Simulation summary

Task: estimate the r²SCAN's bands fitted to HSE06's (with spin-orbit coupling) result for Pt3SnO8 (P21/c) (temperature: 900, bands: hse06, carriers: electrons, doping: 19).
Answer: bandgap of the input band structure (HSE06 with SOC) 2.14 eV

Q: What does r²SCAN+U give for FeF4 (Fdd2)?
A: The calculated electronic band gap is 1.9 eV.

Measurements on CdGa2Te4 (I-4) find a density of 5.77 g/cm³ (defect chalcopyrite).
Task: estimate the r²SCAN+rVV10 result for defect chalcopyrite cadmium gallium telluride.
Answer: density 5.66 g/cm3, decomposition energy ΔEd (compound minus competing phases) -16 meV atom⁻¹ and cohesive energy of the solid 2.93 eV/atom

Q: What does r2SCAN give for the FeCo2Si6 (150) surface (Cmcm) (nonmagnetic calculation)?
A: The surface energy σ is 1.7 J m⁻².

Q: What does r²SCAN+rVV10 give for the Pa3C (010) surface (Immm)?
A: The surface energy σ is 1.8 J m⁻².

Task: estimate the HSE06 result for Cd3ZnSn4As8 (P-4).
Answer: calculated electronic band gap 0.2 eV

Q: What does r2SCAN give for SrC3F (P-3m1)?
A: The density is 3.63 g/cm3, the decomposition energy ΔEd (compound minus competing phases) is 43 meV atom⁻¹, the cohesive energy of the solid is 6.39 eV/atom and the DOS at EF is 0.20 per eV per atom.

Q: What does r2SCAN give for MgGa2SiN4 (I-42m)?
A: The shear modulus of elasticity is 111 GPa and the Young's modulus is 280 GPa.

As measured, TiGe2 (TiSi2 type, Fddd) has a density of 6.69 g/cm³ (X-ray).
Q: What does r2SCAN give for titanium digermanide (P6222)?
A: The density is 6.77 g/cm3, the decomposition energy ΔEd (compound minus competing phases) is 62 meV atom⁻¹, the cohesive energy of the solid is 4.53 eV/atom and the DOS at EF is 0.42 per eV per atom.

Experimentally, La3S4 (I-43d) has a density of 5.34 g/cm³ (pycnometry) and a cohesive energy of 971.2 kcal/mol, or 6.016 eV per atom.
Q: What does r²SCAN+rVV10 give for Th3P4-type La3S4?
A: The density is 5.46 g/cm3, the decomposition energy ΔEd (compound minus competing phases) is 14 meV atom⁻¹, the cohesive energy of the solid is 6.06 eV/atom and the DOS at EF is 0.91 per eV per atom.

Task: estimate the TASK result for NaBeP (P4/nmm).
Answer: calculated electronic band gap 2.5 eV

Q: What does r²SCAN+D4 give for GeSi2As (P-3m1)?
A: The E_form is 0.0 eV/atom.

Q: What does r²SCAN+rVV10 give for Bi2TeS2 (R3m)?
A: The volume per atom is 29 Å³/atom.

Q: What does an independent-particle absorption spectrum (r²SCAN, shifted to HSE06's gap) give for CaZr2O5 (P21/c)?
A: The calculated absorption onset offset E_onset − Eg is 0.41 eV, the optical anisotropy Δn (589 nm) is 0.034 and the 589 nm refractive index is 2.15.

Q: What does an index that was given by hand give for Dy2Ni3P3O (P4/nmm) (gap: HSE06, wavelength: 193, period: 100, width: 30, height: 150) (remark: with an index that was given by hand)?
A: The wire grid polarizer contrast ratio at 193 nm is 50.7 dB, the optical transmission through the wire-grid polarizer (WGP) at 193 nm is 28 %, the refractive index n of the film at 193 nm is 2.24 and the film extinction coefficient at 193 nm is 1.15.

Q: What does r2SCAN give for the (100) surface of CaGeN2 (Pna21)?
A: The VBM depth below vacuum is 3.8 eV.